Simulation summary

ZnSe (F-43m) with Br on 3.12% of the Se sites (6.9×10²⁰ cm⁻³), periodic array of neutral dopants, at the undoped r2SCAN lattice, no spin-orbit coupling by TASK on r2SCAN geometries (remark: not checked against measurements; the sampled k-points may miss some valleys) => Fermi level above the conduction band edge (undoped host with as many electrons in jellium) 1.044 eV
wurtzite Al0.75Sc0.25N with Ca on 4.17% of the cation sites and Si on 4.17% of the cation sites, stress-free, one quasi-random Al32Sc12Si2Ca2N48 cell, uniform polarization reversal through the layered hexagonal structure by r2SCAN+rVV10 => volume per cation site (at the transition state) 21.74 Å³, c/a ratio (at the transition state) 1.281, computed band gap (at the transition state) 2.29 eV
Ti-doped polar orthorhombic HfO<sub>2</sub> (Pca2₁) with Ti on 12.5% of cation sites, (111) epitaxial film, biaxial strain of 0%, alloy modelled by one Hf<sub>28</sub>Ti<sub>4</sub>O<sub>64</sub> SQS, spatially uniform switching by oxygen transit through the metal planes, via Pbcm by DFT-r2SCAN (remark: the same calculation in r2SCAN+rVV10 missed its lab check; real films switch at far lower fields) => intrinsic coercive field from the path's steepest slope (forward) 16.0 MV/cm, intrinsic coercive field from the path's steepest slope (backward) 16.4 MV/cm
Sc/W co-substituted Pca2₁ HfO<sub>2</sub> (Sc on 12.5% of cation sites, W on 6.25% of cation sites), 0 GPa, Hf<sub>26</sub>Sc<sub>4</sub>W<sub>2</sub>O<sub>64</sub> quasirandom supercell, single configuration, single domain, 1-axis on the long axis, 3-axis on the polarization vector as defined from cubic fluorite by r2SCAN+rVV10 (remark: not checked against measurements) => piezoelectric constant e33 -1.59 C/m², piezoelectric constant e31 -2.20 C/m², piezoelectric constant e32 -1.68 C/m², piezoelectric constant e15 -0.38 C/m², piezoelectric constant e24 0.58 C/m²
MgAl2O4 spinel (space group Fd-3m), Er on Al's site, in the growth that favours it most, with chemical potentials relative to the elements of -1.45 eV for Er and -0.13 eV for Al by r2SCAN with HSE06 band edges (remark: the guest's 4f shell is frozen; not checked against measurements) => formation energy with Fermi level at valence band top (charge 0) 2.17 eV, formation energy with Fermi level at valence band top (charge -1) 9.88 eV, formation energy with Fermi level in mid gap 2.17 eV
amorphous oxide with a metal composition of In:Ga:Zn = 3:2:1, O atom (neighbours Ga at 1.82 Å (which has 4 O), In at 2.15 Å (6 O), In at 2.36 Å (6 O)), sample 7, generated by quenching, no defect introduced, smeared by 1 eV, energy axis anchored to the peak position measured for ZnO by r2SCAN with a full core hole (remark: not checked against measurements; a learned potential made the glass) => peak cross-section of the O K-edge absorption (1st of 3 peaks) 1.25 Mb, peak cross-section of the O K-edge absorption (2nd of 3 peaks) 0.62 Mb, peak cross-section of the O K-edge absorption (3rd of 3 peaks) 0.57 Mb
amorphous oxide with a metal composition of In:Ga:Zn = 1:3:6, Ga atom (bonded to 4 O; to 5 O without the defect; 3.38 Å from the defect) at an O vacancy (charge +2; the missing O was bonded to 1 Ga and 2 Zn; nearest metals Zn at 2.3 Å, Zn at 2.4 Å, Zn at 2.9 Å, Ga at 3.0 Å and Ga at 3.1 Å) by HSE06 on r2SCAN geometries (remark: such values missed their lab check; a learned potential made the glass; includes a lasting rearrangement of the glass; the sign means little, as η is near 1) => quadrupole coupling C_Q of ⁷¹Ga -22.7 MHz
alpha-Al<sub>2</sub>O<sub>3</sub>, point defect Sc<sub>Al</sub>, ground-state configuration in each charge state by DFT-HSE06 (remark: not checked against measurements) => relaxation volume (charge +1, Fermi level at the valence band top) 9.5 Å³, relaxation volume (charge +1, Fermi level at the conduction band bottom) 17.7 Å³
4H-SiC, (O<sub>C</sub>–C<sub>Si</sub>) defect complex, 4H polytype, charge +1, spin 1/2, on the hexagonal site of C and the quasi-cubic site of Si, about Cs symmetry, nucleus: Si with 4 C at 1.88 to 1.91 Å, 2.68 Å from the atom with the most spin by PBEsol on HSE06 geometries (remark: the isotropic part lacks core polarization) => isotropic ²⁹Si hyperfine coupling a -48.3 MHz, axial ²⁹Si hyperfine coupling b (A∥ = a + 2b) -3.60 MHz
baddeleyite-type HfO<sub>2</sub>, (Zr<sub>Hf</sub>–Zr<sub>Hf</sub>) defect complex, charge -1, spin 1/2, about C1 symmetry, nucleus: O with 2 Hf at 2.11 to 2.25 Å and 2 Zr at 2.15 to 2.21 Å, 2.21 Å from the atom with the most spin by PBEsol on HSE06 geometries => isotropic ¹⁷O hyperfine coupling a 1.96 MHz, axial ¹⁷O hyperfine coupling b (A∥ = a + 2b) -5.36 MHz, quadrupole coupling eQVzz/h of ¹⁷O 0.33 MHz, net spin on the atom (in its Voronoi cell) 0.068 electrons
Hf1 O4 Si1 (space group No. 141), (H<sub>i</sub>–Y<sub>Hf</sub>) defect complex, charge +1, spin 1/2, about C1 symmetry, nucleus: Y with 8 O at 2.14 to 2.63 Å and 1 H at 2.62 Å, part of the defect, 2.63 Å from the atom with the most spin by DD-PBE0 on HSE06 geometries => net spin on the atom (in its Voronoi cell) 0.001 electrons
Ni1 Si1 (space group No. 62), pair of substitutional Ga on the Si site and off-centre substitutional O on the Ni site, MnP prototype, 96-site cell, pair distance d = 1.96 Å vs 2.36 Å between their ideal sites, no host neighbors in common, O 2-fold coordinated by Si by DFT-r2SCAN => change in the relaxation volume on pairing 0.6 Å³, largest displacement of a host atom 0.19 Å, Bader charge of Ga 0.69 e, shortest Ga-Ni distance 2.31 Å, displacement of Ga off the lattice site 0.41 Å, Bader charge of O -1.61 e
Mo1 P1 (space group No. 187), free-standing (0001) slab, 3.02 nm thick,, thickness 19 atomic layers, two Mo-terminated surfaces, plus an ordered top-side N adlayer, areal density 5.5 at./nm², T = 300 K, I ∥ [1-100] by RPBE on rescaled r2SCAN geometries (remark: not checked against measurements) => ballistic conductance per width 20.4 G₀/nm, ballistic conductance per cross-sectional area 0.519 ×10¹⁵ S/m², ratio to the bulk's ballistic conductance per area 0.869, ratio to the bulk's conductivity (at the same constant relaxation time) 0.573, ratio to the clean film's ballistic conductance (along the same crystal direction) 0.861
addition CrO<sub>2</sub>Cl<sub>2</sub>(g) + CH<sub>3</sub>OH(g) → Cr(OHCH<sub>2</sub>O)(OH)Cl<sub>2</sub>(g) by ωB97M-V//ωB97X-D3(BJ) (remark: not checked against measurements) => reaction enthalpy at 298 K -251.8 kJ/mol, Gibbs energy of reaction at 100 °C and 1 bar -194.2 kJ/mol, Gibbs energy of reaction at 200 °C and 1 bar -178.7 kJ/mol, Gibbs energy of reaction at 300 °C and 1 bar -163.4 kJ/mol, Gibbs energy of reaction at 400 °C and 1 bar -148.4 kJ/mol
Mo3 Si1 (space group No. 223), vacancy-mediated Ni diffusion, Mo-site substitutional–vacancy pair, vacancy also on the Mo site by optB86b-vdW on r2SCAN geometries (remark: not checked against measurements; an upper bound; activation energies built on it missed their lab check) => migration barrier (in all three dimensions) 1.96 eV, top of the highest hop in which the guest moves (above the lowest guest-vacancy pair) 0.94 eV
t-HfO<sub>2</sub> (101) slab in vacuum (P42/nmc, 6 cation layers), indexed on a 3.6 × 3.6 × 5.2 Å cell, with 2 H2O taken up on each face, doped with 1 Ti for Hf per 45 Å² cell, dopants in the second cation layer at the face with the lower vacuum level before doping by r2SCAN+rVV10 (remark: not checked against measurements; the doped film is only metastable; sensitive to the arrangement of H) => mean change on doping in the bond vectors of cation layer 1 (counted from the face with the higher vacuum level before doping) 0.04 Å, mean change on doping in the bond vectors of cation layer 2 (counted from the face with the higher vacuum level before doping) 0.09 Å, mean change on doping in the bond vectors of cation layer 3 (counted from the face with the higher vacuum level before doping) 0.13 Å, mean change on doping in the bond vectors of cation layer 4 (counted from the face with the higher vacuum level before doping) 0.12 Å, mean change on doping in the bond vectors of cation layer 5 (counted from the face with the higher vacuum level before doping) 0.17 Å, mean change on doping in the bond vectors of cation layer 6 (counted from the face with the higher vacuum level before doping) 0.13 Å
a 2-atom Bi cluster on bare Si(100), with buckled dimers (p(2×2)), lowest flat-lying form by r2SCAN+rVV10 => shortest Bi-Bi distance within the cluster 3.04 Å, shortest distance to a surface Si atom 2.70 Å, net Bader charge on the cluster 0.17 e, net Hirshfeld spin moment on the cluster 0.0 μB, adhesion energy against the free cluster frozen in this shape (positive if bound) 5.03 eV
amorphous In-Zn-O with In:Zn = 1:5, In atom (bonded to 5 O; to 4 O without the defect; 2.88 Å from the defect) at interstitial H (charge +1; as a hydroxyl; nearest metals Zn at 2.4 Å, Zn at 2.4 Å, Zn at 2.5 Å, In at 2.7 Å and Zn at 2.7 Å) by HSE06 on r2SCAN geometries (remark: such values missed their lab check, which had only other elements; a learned potential made the glass) => quadrupole coupling C_Q of ¹¹⁵In -297 MHz
cubic ZnS, (V<sub>S</sub>–N<sub>S</sub>) defect complex, at the lowest point of the migration energy curve by DFT-PBEsol (remark: not checked against measurements) => lowest principal value of the elastic dipole (positive if it expands the crystal) (charge +1, Fermi level at the valence band top) -1.3 eV, middle principal value of the elastic dipole (positive if it expands the crystal) (charge +1, Fermi level at the valence band top) -1.3 eV, highest principal value of the elastic dipole (positive if it expands the crystal) (charge +1, Fermi level at the valence band top) 0.9 eV
extra germanium atom in H-free silicon oxycarbide glass containing 9% C, in the 0 charge state, mean over the most stable site of each cell by PBEsol on r2SCAN geometries (remark: not checked against measurements; the glass is a bond-switching model) => solution energy (against bulk Ge) 1.50 eV, solution energy (against a free Ge atom) -2.65 eV
amorphous oxide with a metal composition of In:Ga:Zn = 2:1:3, Ga atom (bonded to 5 O; 3.76 Å from the defect) at interstitial H (charge -1; as a hydroxyl; nearest metals Zn at 2.3 Å, In at 2.5 Å, Zn at 2.6 Å, In at 2.8 Å and In at 2.8 Å) by DFT-r2SCAN (remark: not checked against measurements; a learned potential made the glass; it may ionize in a larger cell; metals trap two of the electrons, and in HSE06 such forms are almost never as stable as charge +1; without the cell's charged background, about 0.2 eV higher per unit of positive charge; with the core hole its sign may differ) => initial-state Ga 1s binding-energy shift (relative to its element's mean in the defect-free film) 0.06 eV, initial-state Ga 1s binding-energy shift (relative to the same atom without the defect) -0.01 eV
N at an O vacancy near the interface of a HfO<sub>2</sub>/SiO<sub>2</sub> stack on Si(001), a-SiO<sub>2</sub>, 0.1 Å from interface 1 = upper Si(001) surface in contact with SiO<sub>2</sub> by DFT-HSE06 (remark: one site in one model; shallow levels aren't counted) => stable charge with the Fermi level at the VBM of Si 1 e, stable charge with the Fermi level at the CBM of Si -1 e
adsorbed Re2 cluster on the basal plane of monolayer 1T-HfS<sub>2</sub>, no chemical reaction with the support by HSE06+D3(BJ)//r2SCAN+rVV10 (remark: the same calculation in r2SCAN+rVV10 missed its lab check; rests on an intact structure that is metastable against reacting with the surface; its magnetic state differs between methods; the flat form isn't level) => energy of the heaped or upright form less the flat-lying form 0.04 eV
SiH2I adsorbed on Ni-terminated δ-Ni2Si(100) (axes b < a < c) precovered with 13.4 Si per nm², 1.05 nm² cell by rev-vdW-DF2 (remark: this method missed its lab check on clean surfaces; the surface itself rearranges) => formation energy (against SiH4(g), HI(g) and H2(g)) -1.87 eV
cleavage of AlCl3I* into AlCl3* and I* on Al/Cu-terminated η2-CuAl(001) (setting with b shortest and a longest) by harmonic transition-state theory on optB88-vdW//rev-vdW-DF2 (remark: the same calculation in rev-vdW-DF2 missed its lab check on barriers) => log10 of the forward rate constant in s⁻¹ (200 °C) 11.5, log10 of the forward rate constant in s⁻¹ (300 °C) 11.6, log10 of the forward rate constant in s⁻¹ (400 °C) 11.7, log10 of the backward rate constant in s⁻¹ (300 °C, per site at unit coverages) 8.1
Ru (space group P63/mmc), Mn-O pair (Mn on Ru's site and interstitial O), 96-site supercell, 2.81 Å apart, sharing 3 host neighbours, O beside 4 Ru by DFT-r2SCAN (remark: not checked against measurements; the functionals find different magnetic states; may not be converged with the k-mesh) => binding energy (positive if they attract) -0.003 eV
gas-phase ligand-exchange reaction HfH<sub>3</sub>(CH<sub>3</sub>O) + SiH<sub>4</sub> → HfH<sub>4</sub> + SiH<sub>3</sub>OCH<sub>3</sub> by ωB97X-D3(BJ) => activation entropy at 298 K and 1 bar (from separated reactants, singlet path) -139.4 J/(mol K), zero-point contribution to the activation enthalpy (from separated reactants, singlet path) 9.4 kJ/mol
3-atom Sn cluster on the Ir(111) surface, no chemical reaction with the support by RPBE (remark: the same calculation in r2SCAN+rVV10 missed its lab check) => energy of the heaped or upright form less the flat-lying form 2.17 eV
Al1 Rh1 (space group No. 221), under [100] uniaxial tensile stress by DFT-r2SCAN => strain energy (at 15% tensile strain) 115.1 meV/atom, strain energy (at 17.5% tensile strain) 150.5 meV/atom, strain energy (at 20% tensile strain) 190.2 meV/atom, strain energy (at 22.5% tensile strain) 233.4 meV/atom, strain energy (at 25% tensile strain) 279.5 meV/atom
short-circuited W(110)/ZrO<sub>2</sub>(001)/W(110) capacitor with a polar Pca2_1 film, 8 cation planes thick, bcc W strained to fit the film, abrupt single-domain model, polarization counted from cubic fluorite, with 1/2 O added and 1/2 H added for each outermost cation at its top interface, polarized toward the top interface by TASK on r2SCAN+rVV10 geometries (remark: not checked against measurements) => out-of-plane electric field in the film (negative if it opposes the polarization) -1.3 MV/cm
Al3 Cu2 (space group No. 164), free-standing (11-20) slab, 0.2 nm thick,, 1 monolayer, 300 K, transport along [0001] by DFT-r2SCAN (remark: not checked against measurements) => ballistic conductance per width 3.56 G₀/nm, ballistic conductance per cross-sectional area 1.35 ×10¹⁵ S/m², ratio to the bulk's ballistic conductance per area 2.53, ratio to the bulk's conductivity (at the same constant relaxation time) 1.95
GaP (space group F-43m), recoiling P atom, bonded to 4 Ga, 144-atom cell at 0 K, kicked along [-0.08 -1 -0.75], 33° from pointing at a bonded neighbour, on a line that passes 0.6 Å from the P atom 3.8 Å ahead by r2SCAN molecular dynamics (remark: not checked against measurements; from the kinematics of one head-on collision with a free atom) => minimum Xe ion energy to give the threshold recoil (for any lasting damage) 31.9 eV, minimum electron energy to give the threshold recoil (for any lasting damage) 227 keV